Calculated properties

- MgTi4InN2(11-20) [No. 187], slab thickness = 7.6 Å: HSE06 computed bandgap energy 0.00 eV
- chalcopyrite-type ZnSnP2, Au_Sn defect, sublattice concentration 1/8: HSE06 computed largest eigenvalue gap in the neighborhood of the Fermi level 1.133 eV, computed highest occupied to lowest unoccupied eigenvalue gap 0.000 eV [experiment: ZnSnP2 (chalcopyrite, I-42d): band gap = 1.45 eV (300 K, direct, undoped)]
- Y3CBi(1 0 0) [No. 127], slab thickness = 10.3 Å: r2SCAN WF 2.85 eV
- Co4Pd [No. 166]: optPBE-vdW density of states within about 0.2 eV of the Fermi energy 0.980 states/eV per atom, spin polarization ratio near the Fermi energy -66.89 %, highest spin magnetic moment among all atomic sites 1.704 μB